Calculated properties

At the rev-vdW-DF2 level, Cp adsorbed on Rh(111) precovered with 3.0 I per nm² (1.01 nm² cell) shows a nearest-neighbour C_ads–Rh_surf distance of 2.11 angstrom and a maximum C-C bond length within the adsorbate of 1.48 angstrom.